DFT results

At the r2SCAN+rVV10 level, the (100) facet of YPdSb (F4̄3m, cubic) shows a surface energy σ of 1.31 J m-2. At the DFT-r2SCAN level, the (210) facet of ErPtSi (Pnma, orthorhombic) shows a surface energy σ of 1.56 J m-2. According to DFT-r2SCAN, the (103) surface of TmPt2Si2 (I4/mmm) has a surface energy σ of 1.21 J m-2. At the DFT-r2SCAN level, the (111) surface of orthorhombic PtSi (Pnma) shows a surface energy σ of 1.35 J m-2. At the DFT-r2SCAN level, the (111) surface of Pt4Si (P4/nmm) shows a surface energy σ of 1.74 J m-2. According to r2SCAN+rVV10, the (331) facet of LiCdSb (F4̄3m, cubic) has a surface energy σ of 0.55 J m-2. At the DFT-r2SCAN level, the (112) facet of ScPt₂Si (Cmcm, orthorhombic) shows a surface energy σ of 1.66 J m-2. At the DFT-r2SCAN level, the (213̄1) facet of Sc₅Pt₉Si₇ (P6̄, hexagonal) shows a surface energy σ of 1.64 J m-2.